r²SCAN on HSE06 geometries run on tetragonal STO, complex formed by F at the O position and Al at the Ti position, charge +1, spin 1/2, on the O site with 4 Sr and 2 Ti at a mean 2.49 Å, about C1 symmetry, nucleus: Al with 5 O at 1.87 to 1.88 Å and 1 F at 2.00 Å, part of the defect, 1.87 Å from the atom with the most spin (remark: some of the distortion may be the host's own) finished: e²qQ/h of ²⁷Al = 6.95 MHz, net spin within the atom's Voronoi cell = -0.010 electrons
r²SCAN with half a core hole run on InGaZnO4 quenched into the amorphous state at 3 K ps⁻¹, O atom (of a hydroxyl; neighbours Zn at 2.02 Å (which has 4 O), In at 2.15 Å (6 O), In at 2.46 Å (6 O); H at 0.969 Å; 0.97 Å from the defect) at interstitial H (charge +1; as a hydroxyl; nearest metals Zn at 2.4 Å, In at 2.6 Å, In at 2.7 Å, In at 2.8 Å and In at 2.8 Å) (remark: such values missed their lab check; a learned potential made the glass) finished: oxygen K-edge absorption threshold shift ΔE relative to the same atom in the absence of the defect = 2.14 eV, E_centroid(with defect) − E_centroid(without defect) for the same atom's O K-edge absorption = 1.67 eV
PBEsol at r²SCAN's lattice run on 4H-silicon carbide, complex formed by a F interstitial defect and Sc at the Si position, 4H polytype, charge +1, Cs symmetry, atom: the defect's F, with 1 C and 1 Sc as neighbours finished: Einstein frequency along the stiffest axis (all other atoms fixed) = 775 cm^-1
DFT-r2SCAN run on diamond cubic Si (space group Fd-3m), B on Si's site next to interstitial Si, net spin 0 μB at charge +1 and 1 μB at charge 0 (remark: one charge is never the lowest (negative U); from an extrapolated curve; such values missed their lab check) finished: E(q = 0, Req of q = +1) − E(q = 0, Req of q = 0) = 0.54 eV, HR factor, q = 0, starting at the q = +1 geometry = 26
DD-RSH-CAM run on tetragonal hafnia (HfO2) (space group P4_2/nmc, #137), Br at the O position (remark: this charge state isn't settled) finished: Br–O nearest-neighbour bond length for charge +7 = 1.69 Å, displacement of Br from the lattice site in charge state +7 = 0.32 Å
DFT-r2SCAN run on α-phase Ga2O3 (space group R-3c) with 4.17% of the O atoms replaced by F (2.6×10²¹ cm⁻³), neutral dopants in a periodic supercell, undoped r2SCAN lattice parameters (remark: not checked against measurements) finished: Δ(EF − E_CBM) on switching on spin-orbit coupling for the pristine host in the rigid-band approximation (RBA) at the same n-type carrier density = 0.000 eV
DFT-r2SCAN run on V_As–H complex near the interface of Al2O3 with As-terminated In0.5Ga0.5As(001), distance from interface 1 1.1 Å, within In0.5Ga0.5As, upper (001) face ending in As and adjoining Al2O3 (remark: one site in one model; not checked against measurements) finished: Eb(H) at constant q = +2 (vs. free H atom, Eb > 0 means bound) = 3.36 eV, Eb(H) at constant q = +1 (vs. free H atom, Eb > 0 means bound) = 2.48 eV, binding energy relative to an isolated H atom (positive if bound) with the Fermi level at the valence band maximum of In0.5Ga0.5As = 2.97 eV, energy gain on capture of a neutral H atom from vacuum (Fermi level at the centre of the In0.5Ga0.5As gap, positive if exothermic) = 2.87 eV, energy released on binding a free H atom with the Fermi level at the bottom of the In0.5Ga0.5As conduction band = 2.78 eV
DFT-r2SCAN run on non-crystalline In-Zn oxide of metal composition In:Zn = 1:2, O atom (bonded to 4 Zn; 3.14 Å from the defect) at an O vacancy (charge 0; the missing O was bonded to 1 In and 2 Zn; nearest metals Zn at 1.6 Å, Zn at 1.6 Å, In at 1.9 Å, Zn at 3.3 Å and Zn at 3.4 Å) (remark: such values missed their lab check; a learned potential made the glass) finished: ¹⁷O quadrupole coupling constant (C_Q) = 2.39 MHz, quadrupolar asymmetry parameter ηQ = 0.40
DFT-r2SCAN run on amorphous phase of In-Ga-Zn-O with 5:1:6 cation stoichiometry, In atom (with a share of the trapped electrons; neighbours O at 2.14, 2.21 and 2.25 Å; nearest metal Zn at 2.72 Å; 1.44 Å from the defect) at an O vacancy with one H 2.1 Å away (charge -1; as H on metal; the missing O was bonded to 2 In and 2 Zn; the metals nearest to the vacant site are In at 1.4 Å, Zn at 2.2 Å, Zn at 2.6 Å, Zn at 2.7 Å and In at 2.7 Å) (remark: a learned potential made the glass; the structure isn't a minimum in HSE06; it may ionize in a larger cell; metals trap two of the electrons, and in HSE06 such forms are almost never as stable as charge +1) finished: excess s-electron population in the atomic sphere over that of the same atom in the absence of the defect = 0.23
LAK on r²SCAN geometries run on amorphous phase of In-Ga-Zn-O with 1:4:1 cation stoichiometry, O atom (bonded to 1 In and 2 Ga; 2.61 Å from the defect) at an O vacancy holding two H (charge +2; as one H on metal and a hydroxyl; the missing O was bonded to 2 Ga and 1 Zn; nearest metals Ga at 1.9 Å, Ga at 2.2 Å, Zn at 2.6 Å, Ga at 3.0 Å and Ga at 3.6 Å) (remark: such values missed their lab check; a learned potential made the glass) finished: ¹⁷O quadrupole coupling constant (C_Q) = 4.88 MHz
PBEsol on HSE06 geometries run on α-Al2O3 (space group R-3c), Ir on Al's site, charge -2, spin 1, about C3 symmetry, nucleus: Ir with 6 O at 2.13 to 2.32 Å, part of the defect and with the most spin (remark: this charge is never the stable one) finished: net spin within the atom's Voronoi cell = 1.447 electrons
r²SCAN on HSE06 geometries run on α-quartz silica, complex formed by S at the O position and N at the O position, charge 0, spin 1/2, about C1 symmetry, nucleus: O with 2 Si at 1.60 to 1.61 Å, 5.37 Å from the atom with the most spin (remark: in a test radical the isotropic part was over 25% off the all-electron value) finished: isotropic hyperfine parameter a for ¹⁷O = -3.16 MHz, anisotropic part b of the ¹⁷O hyperfine interaction (A∥ = a_iso + 2b) = -1.86 MHz
ωB97M-V/SMD//B3LYP-D4 run on second transition state in the aqueous cleavage of the Si-Si bond of SiH(OH)2-SiH3 (a cluster model of silicon) by NH2O⁻, 3 further explicit waters, etchant at 1 mol/L, associative path; at this point: Si-Si breaks finished: Wiberg bond index of the Si–Si bond to the leaving group = 0.32, intrinsic atomic orbital (IAO) charge on the Si center = 1.54 e, charge of the departing Si atom in the intrinsic atomic orbital basis = -0.22 e
harmonic transition-state theory on r²SCAN+rVV10//rev-vdW-DF2 run on the reaction RhCp(CO)2* → Rh(CO)2* + (Cp)* on Rh(211) precovered with 7.9 O per nm², 1.78 nm² cell (remark: the same calculation in rev-vdW-DF2 missed its lab check on clean surfaces' barriers; the layer rearranges into a higher form than its reference, and a lower one may exist; the slab's lower magnetic state isn't used; may be too fast, as any rise to the separated fragments isn't counted) finished: common logarithm of the reaction probability per surface collision from the gas phase at 300 °C, layer blocking not included = 0.0
ωB97M-V/SMD//B3LYP-D4 run on aqueous-phase scission of the aluminum–arsenic bond in AlCl2(H2O)-AsH2 (a molecular model for AlAs) by HBr, 3 extra explicit H2O, [etchant] = 1 M (pre-associated), not the lowest path found, metal first coordinates the incoming group (remark: this method missed its lab check; the metal has fewer neighbors than in many solids, so may react far more easily than its film; the metal may hold too few waters; ωB97M-V's barriers on metals are below measured ones) finished: ΔG‡(25 °C, largest rise from reactants or any earlier minimum) = 47.2 kJ mol⁻¹
rev-vdW-DF2 run on HN(CH3)2(ads) on NiAl(100) with Al termination (remark: this method missed its lab check on binding energies) finished: ΔG of adsorption at 200 °C and a pressure of 10 Pa, harmonic adsorbate model = -0.10 eV, ΔG of adsorption at 300 °C and a pressure of 10 Pa, harmonic adsorbate model = 0.15 eV, ΔG of adsorption at 400 °C and a pressure of 10 Pa, harmonic adsorbate model = 0.41 eV